Ta$_3$TiVC$_5$ (R3m, #160), Hf$_{\mathrm{Ta}}$ center (site 3 of 3), 1 of 12 replaced by HSE06 (remark: doubtful: the cells may differ in a second way, such as a distortion that only some of them made, so their differences needn't come from the stated change) => ΔE$_{sub}$ -0.7 eV
NaH$_3$N$_2$C$_2$O$_3$ (P2$_1$/m, #11), P$_{\mathrm{O}}$ center (site 1 of 3), 1 of 12 replaced by SevenNet-l3i5+D3(BJ) (machine-learned potential) => ΔE$_{sub}$ 3.3 eV
MnGa4 (Im-3m), Al substituting for Mn, 1 in 8 by r²SCAN+rVV10 => ΔE$_{sub}$ 3.1 eV
zinc silicate-V (Imma, #74), Co$_{\mathrm{Si}}$ center, 1 of 4 replaced by HSE06 (remark: doubtful: it includes the strain energy of another functional's geometry) => ΔE$_{sub}$ 6.3 eV
thortveitite-type yttrium disilicate, Sr$_{\mathrm{Y}}$ center, 1 of 6 replaced by HSE06 (remark: doubtful: it includes the strain energy of another functional's geometry) => ΔE$_{sub}$ 5.2 eV
HfZrS$_3$Te (P2/m, #10), Sb$_{\mathrm{Hf}}$ center (4-fold site), 1 of 4 replaced by N12 (remark: doubtful: it includes the strain energy of another functional's geometry) => ΔE$_{sub}$ 3.7 eV
CdAt$_3$ (C2, #5), I$_{\mathrm{At}}$ center (site 1 of 4), 1 of 24 replaced by r²SCAN+rVV10 (remark: doubtful: it includes the strain energy of another functional's geometry) => ΔE$_{sub}$ -0.3 eV
MoPt6Pd (P4/mmm), Cu substituting for Pt (next to 4 Pd and 8 Pt), 1 in 24 by vdW-DF3-opt1 => ΔE$_{sub}$ 0.2 eV
enargite (Cu$_3$AsS$_4$), Fe$_{\mathrm{As}}$ center, 1 of 4 replaced by optPBE-vdW (remark: doubtful: it includes the strain energy of another functional's geometry) => ΔE$_{sub}$ -0.8 eV
Cu$_2$CdSiSe$_4$ (Pmn2$_1$, #31), C$_{\mathrm{Se}}$ center (site 2 of 3), 1 of 16 replaced by PBEsol => ΔE$_{sub}$ 3.4 eV
Ru$_2$CoCu$_4$Al (R3m, #160), Pd$_{\mathrm{Ru}}$ center (next to 3 Al, 1 Co, 7 Cu and 3 Ru), 1 of 8 replaced by r²SCAN+rVV10 => ΔE$_{sub}$ -0.9 eV
Nb$_2$VW (P4/mmm, #123), Zr$_{\mathrm{V}}$ center, 1 of 8 replaced by AM05 (remark: not the ground state; doubtful: it includes the strain energy of another functional's geometry) => ΔE$_{sub}$ 0.4 eV